Computed values

DFT-r2SCAN run on monoclinic UCa3Na2S6 (C2/m) finished: field gradient Vzz (Na) = 0.107 ×10²¹ V/m², field gradient's asymmetry (Na) = 0.16, quadrupole coupling size (Na) = 0.270 MHz, highest NQR line (Na) = 0.136 MHz
DFT-r2SCAN run on hexagonal ordered Sc5As1.5P1.5 (P-62m) finished: field gradient Vzz (As) = 5.02 ×10²¹ V/m², field gradient's asymmetry (As) = 0.17, quadrupole coupling size (As) = 37.8 MHz, highest NQR line (As) = 19.0 MHz, field gradient Vzz (P) = 1.86 ×10²¹ V/m², field gradient's asymmetry (P) = 0.11
DFT-r2SCAN run on tetragonal stannic fluoride (I4_1/amd) finished: field gradient Vzz (Sn) = 14.9 ×10²¹ V/m², field gradient's asymmetry (Sn) = 0.00, field gradient Vzz (F) = 12.2 ×10²¹ V/m², field gradient's asymmetry (F) = 0.43
DFT-r2SCAN run on Ca2NiCuSn4 (Amm2) finished: field gradient Vzz (Ni) = -2.10 ×10²¹ V/m², field gradient's asymmetry (Ni) = 0.45, quadrupole coupling size (Ni) = 8.22 MHz, highest NQR line (Ni) = 4.25 MHz, field gradient Vzz (Cu) = -1.13 ×10²¹ V/m², field gradient's asymmetry (Cu) = 0.04
r²SCAN+U run on triclinic Co4Ba2O7Cl (P-1) finished: field gradient Vzz (Cl) = -0.79 ×10²¹ V/m², field gradient's asymmetry (Cl) = 0.01, quadrupole coupling size (Cl) = 1.55 MHz, highest NQR line (Cl) = 0.776 MHz
r²SCAN+rVV10 run on cubic ZrBa6S8 (Fm-3m) finished: field gradient Vzz (Ba) = 8.60 ×10²¹ V/m², field gradient's asymmetry (Ba) = 0.46, quadrupole coupling size (Ba) = 49.1 MHz, highest NQR line (Ba) = 25.4 MHz, field gradient Vzz (Zr) = 0.00 ×10²¹ V/m²
DFT-r2SCAN run on YPd3Ga2 (P63/mmc) finished: field gradient Vzz (Y) = -3.21 ×10²¹ V/m², field gradient's asymmetry (Y) = 0.00, field gradient Vzz (Ga) = 5.44 ×10²¹ V/m², field gradient's asymmetry (Ga) = 0.00, quadrupole coupling size (Ga) = 22.5 MHz, highest NQR line (Ga) = 11.2 MHz
DFT-r2SCAN run on orthorhombic In4CuRhSc2 (Amm2) finished: field gradient Vzz (Rh) = 4.18 ×10²¹ V/m², field gradient's asymmetry (Rh) = 0.17, field gradient Vzz (Cu) = 2.45 ×10²¹ V/m², field gradient's asymmetry (Cu) = 0.37, quadrupole coupling size (Cu) = 13.1 MHz, highest NQR line (Cu) = 6.67 MHz
r²SCAN+U run on triclinic CrCuF6 (P-1) finished: field gradient Vzz (Cu) = 25.8 ×10²¹ V/m², field gradient's asymmetry (Cu) = 0.49, quadrupole coupling size (Cu) = 137 MHz, highest NQR line (Cu) = 71.4 MHz, field gradient Vzz (Cr) = -8.28 ×10²¹ V/m², field gradient's asymmetry (Cr) = 0.34
DFT-r2SCAN run on trigonal AlCrTiC (P-3m1) finished: field gradient Vzz (Ti) = 3.39 ×10²¹ V/m², field gradient's asymmetry (Ti) = 0.05, quadrupole coupling size (Ti) = 20.3 MHz, highest NQR line (Ti) = 4.34 MHz, field gradient Vzz (Cr) = -0.83 ×10²¹ V/m², field gradient's asymmetry (Cr) = 0.38
DFT-r2SCAN run on rhombohedral caesium hexafluoroantimonate (R-3) finished: field gradient Vzz (Cs) = 4.60 ×10²¹ V/m², field gradient's asymmetry (Cs) = 0.00, quadrupole coupling size (Cs) = 0.382 MHz, highest NQR line (Cs) = 0.082 MHz, field gradient Vzz (Sb) = -1.33 ×10²¹ V/m², field gradient's asymmetry (Sb) = 0.00
r²SCAN+U run on rhombohedral nickel(II) stannate (R3c) finished: field gradient Vzz (Ni) = 0.109 ×10²¹ V/m², field gradient's asymmetry (Ni) = 0.00, quadrupole coupling size (Ni) = 0.426 MHz, highest NQR line (Ni) = 0.213 MHz, field gradient Vzz (Sn) = 2.98 ×10²¹ V/m², field gradient's asymmetry (Sn) = 0.00
DFT-r2SCAN run on tetragonal Ni3TiCa2As4 (P-4m2) finished: field gradient Vzz (Ca) = 0.23 ×10²¹ V/m², field gradient's asymmetry (Ca) = 0.80, quadrupole coupling size (Ca) = 0.228 MHz, highest NQR line (Ca) = 0.045 MHz, field gradient Vzz (Ti) = 0.89 ×10²¹ V/m², field gradient's asymmetry (Ti) = 0.00
DFT-r2SCAN run on Pd2Cu3Zn (C2/m) finished: field gradient Vzz (Zn) = 3.25 ×10²¹ V/m², field gradient's asymmetry (Zn) = 0.52, quadrupole coupling size (Zn) = 9.57 MHz, highest NQR line (Zn) = 2.74 MHz
r²SCAN+U run on rhombohedral VNaRb2F6 (R-3m) finished: field gradient Vzz (F) = 5.76 ×10²¹ V/m², field gradient's asymmetry (F) = 0.35
DFT-r2SCAN run on monoclinic AlGa5Zn6 (C2/m) finished: field gradient Vzz (Al) = -2.46 ×10²¹ V/m², field gradient's asymmetry (Al) = 0.08, quadrupole coupling size (Al) = 8.73 MHz, highest NQR line (Al) = 2.61 MHz